Computed values

| crystal | symmetry | functional | cell volume per atom [Å^3/atom] |
|---|---|---|---|
| tetragonal Rb2CdSnTe4 | I-42m, No. 121 | hybrid DFT (HSE06) | 37.8 |
| orthorhombic SiTe | Cmc21, No. 36 | HSE06+D3 | 28.9 |
| Mg2CaZnO4 | Pmm2 | DFT (PBEsol) | 10.5 |
| orthorhombic TiTaVNbO8 | Pmm2, No. 25 | optB88-vdW | 18.3 |
| tetragonal V8Ru | I4/mmm, No. 139 | DFT (r2SCAN) | 13.2 |
| orthorhombic In4AlP2Sb3 | Imm2, No. 44 | DFT (r2SCAN) | 29.9 |
| monoclinic Ca4Zn2Cd2As3P | Pm, No. 6 | DFT (r2SCAN) | 24.0 |
| monoclinic Sn3Ge3Se2S2Te2 | Cm, No. 8 | DFT (PBEsol) | 24.5 |